First-principles data

Ru (0001), bare, MoO2Cl2 adsorbed on a full inhibitor layer of bis(dimethylamino)dimethylsilane (bound by SiMe2(NMe2)2 → SiC6H17N2* + ½ H2; 1.9 per nm²), less one molecule per cell,, simulation cell cross-section 1.57 nm² by transition-state theory on rev-vdW-DF2//r²SCAN+rVV10 (remark: not checked against measurements; with estimated vibrations) → Arrhenius activation energy of molecular desorption (400 °C) 2.95 eV, log10 of the rate constant of molecular desorption in s⁻¹ (250 °C) -11.0, log10 of the rate constant of molecular desorption in s⁻¹ (400 °C) -4.7, log10 of the rate constant of molecular desorption in s⁻¹ (550 °C) -0.7
methylated amorphous SiO2 (a model of SiOCH), with 2.8 Si-CH3 and 1.4 OH per nm², H2 adsorbed on a full inhibitor layer of octylphosphonic acid (bound by OctPO3H2 + OH* → PC8H18O3* + H2O; 0.7 per nm²), 1.45 nm² cell by transition-state theory on rev-vdW-DF2//r²SCAN+rVV10 (remark: r2SCAN+rVV10 missed its lab check on layers' densities and losses; one patch of a glass that a learned potential made; the slab may have a lower form) → Arrhenius activation energy of molecular desorption (250 °C) 0.02 eV, log10 of the rate constant of molecular desorption in s⁻¹ (150 °C) 12.6, log10 of the rate constant of molecular desorption in s⁻¹ (250 °C) 12.7, log10 of the rate constant of molecular desorption in s⁻¹ (350 °C) 12.7, log10 of the rate constant of molecular desorption in s⁻¹ (450 °C) 12.7
a-Al2O3 with an OH site density of 7.2 sites/nm², MoOCl4 adsorbed on a full inhibitor layer of butylphosphonic acid (bound by BuPO3H2 + OH* → PC4H10O3* + H2O; 5.4 per nm²), less one molecule per cell,, simulation cell cross-section 1.11 nm² by transition-state theory on HSE06-D3(BJ)//r²SCAN+rVV10 (remark: not checked against measurements; one patch of a glass that a learned potential made; the reference layer relaxed to a lower form; the slab has a lower form; with estimated vibrations) → Arrhenius activation energy of molecular desorption (400 °C) 0.89 eV, log10 of the rate constant of molecular desorption in s⁻¹ (250 °C) 8.0, log10 of the rate constant of molecular desorption in s⁻¹ (400 °C) 9.9, log10 of the rate constant of molecular desorption in s⁻¹ (550 °C) 11.1
amorphous Si3N4 with 4.3 NH2 and 4.3 NH per 100 Å² of surface, (tert-butylimido)tris(dimethylamido)tantalum adsorbed, simulation cell cross-section 1.16 nm² by transition-state theory on r²SCAN+rVV10 (remark: not checked against measurements; crowded by its periodic images; one patch of a glass that a learned potential made; the slab has a lower form) → Arrhenius activation energy of molecular desorption (250 °C) 1.05 eV, log10 of the prefactor of molecular desorption in s⁻¹ (250 °C) 19.3, log10 of the rate constant of molecular desorption in s⁻¹ (150 °C) 6.8, log10 of the rate constant of molecular desorption in s⁻¹ (250 °C) 9.2, log10 of the rate constant of molecular desorption in s⁻¹ (350 °C) 10.8, log10 of the rate constant of molecular desorption in s⁻¹ (450 °C) 11.9
W (110), bare, bis(ethylbenzene)molybdenum adsorbed on a full inhibitor layer of 3-hexyne (bound by hexyne → C6H9* + ½ H2; 3.4 per nm²), less one molecule per cell,, simulation cell cross-section 1.48 nm² by transition-state theory on r²SCAN+rVV10 (remark: not checked against measurements; a structure isn't fully relaxed; with estimated vibrations) → Arrhenius activation energy of molecular desorption (250 °C) 0.95 eV, log10 of the prefactor of molecular desorption in s⁻¹ (250 °C) 18.4, log10 of the rate constant of molecular desorption in s⁻¹ (150 °C) 7.1, log10 of the rate constant of molecular desorption in s⁻¹ (250 °C) 9.3, log10 of the rate constant of molecular desorption in s⁻¹ (350 °C) 10.8
amorphous HfO2 with 6.7 OH per nm², H2O adsorbed on a full inhibitor layer of trichloro(propyl)silane (bound by Si(nPr)Cl3 + H* → SiC3H7Cl2* + HCl; 2.5 per nm²), 1.19 nm² cell by transition-state theory on HSE06-D3(BJ)//r²SCAN+rVV10 (remark: r2SCAN+rVV10 missed its lab check on layers' densities and losses; one patch of a glass that a learned potential made) → Arrhenius activation energy of molecular desorption (250 °C) 0.58 eV, log10 of the rate constant of molecular desorption in s⁻¹ (150 °C) 9.0, log10 of the rate constant of molecular desorption in s⁻¹ (250 °C) 10.3, log10 of the rate constant of molecular desorption in s⁻¹ (350 °C) 11.2, log10 of the rate constant of molecular desorption in s⁻¹ (450 °C) 11.8